Q: What does HSE06 give for BaYFe4O7 (C2)?
A: The calculated bandgap energy is 2.0 eV.

Task: estimate the HSE06 result for Mg2NbNi3Sb3 (Cc).
Answer: calculated bandgap energy 0.7 eV

Task: estimate the HSE06 result for Tl2CaNb2O7 (C2/m).
Answer: calculated bandgap energy 2.5 eV

Task: estimate the HSE06 result for strontium cobaltite (SrCoO3) (Pna2_1).
Answer: calculated bandgap energy 2.9 eV

Task: estimate the HSE06 result for C34H22N4O8 (P-1).
Answer: calculated bandgap energy 3.5 eV

Task: estimate the HSE06 result for Sr3Mg2Cu2Sb4 (P-3m1).
Answer: calculated bandgap energy 0.8 eV

Task: estimate the HSE06 result for Co2Mn3Cr(PO4)6 (P1).
Answer: calculated bandgap energy 2.1 eV

Task: estimate the r2SCAN+U result for Fe2SnCl6 (C2/m).
Answer: calculated bandgap energy 2.6 eV